{"compound": "non-crystalline InGaZnO4", "system": "Ga atom (bonded to 4 O; 3.14 Å from the defect) at an O vacancy (charge +2; the missing O was bonded to 1 In, 1 Ga and 2 Zn; nearest metals Zn at 1.9 Å, Ga at 2.1 Å, Zn at 2.5 Å, In at 3.0 Å and Ga at 3.1 Å)", "method": "r²SCAN", "remark": "not checked against measurements; a learned potential made the glass; without the cell's charged background, about 0.2 eV higher per unit of positive charge; with the core hole its sign may differ", "Ga 1s binding energy shift without final-state effects, relative to the Ga average in the defect-free film [eV]": 0.29, "change in the atom's initial-state Ga 1s binding energy on introducing the defect [eV]": 0.30}